Computed values

Calculations on diamond (Fd-3m) with Bi on 0.781% of the C sites (1.4×10²¹ cm⁻³) (periodic array of neutral dopants, at the undoped r2SCAN lattice, no spin-orbit coupling) with HSE06 on r2SCAN geometries (remark: not checked against measurements; its carriers are neither clearly free nor bound) yield a dopant scattering strength for electrons 0.00 eV from the band edge at scattering vector 0.88 Å⁻¹, as rms matrix element times cell volume of 34 eV Å³.
With TASK on r2SCAN geometries, we obtain for InP (F-43m) with Ga on 3.12% of the In sites (6.1×10²⁰ cm⁻³) (periodic array of neutral dopants, at the undoped r2SCAN+rVV10 lattice, no spin-orbit coupling) (remark: not checked against measurements) a dopant scattering strength for electrons 0.90 eV from the band edge at scattering vector 0.93 Å⁻¹, as rms matrix element times cell volume of 71 eV Å³.